Within GGA-PBE, a slab cut parallel to the (110) plane of wolfram (W) (~11 Å thick, outermost W replaced by Ti) is found to have a work function Φ of 4.4 eV. Within GGA-PBEsol, the (010) surface of monoclinic CuF2 (P21/c) (4.6 Å film) is found to have a work function Φ of 7.3 eV. Within GGA-PBE, the (010) surface of CdHgZnTe3 (Imm2) (4.6 Å film) is found to have an IP of 5.2 eV. Within PW91, F substituting for O (site 4 of 4) in Mg3ZnO4 (Pmm2) (1 in 16) (remark: doubtful: it includes the strain energy of another functional's geometry) is found to have a substitution energy E_sub of 0.5 eV. the (100) Mo1 Si6 W2 surface (C2/m, no. 12) (17.6-Å-thick slab) was studied in GGA-PBE, where its density of electronic states g(E) within roughly 0.2 eV on either side of the Fermi level equals 0.244 states/eV per atom. AgPb3 (Fm-3m) was studied in rSCAN (remark: doubtful: the cell and its end members may not have kept one structure), where its ΔH_mix from the Im-3m end members Pb and Ag equals 129.8 meV per atom. Within GGA-PBE, the (11-20) Cd1 Hg1 S1 Te1 surface (P3m1, no. 156) (4.3-Å-thick slab) is found to have an IP of 5.4 eV. Hf2ZrTiN4 (C2/m) was studied in r²SCAN, where its mean atomic volume equals 11 Å³/atom.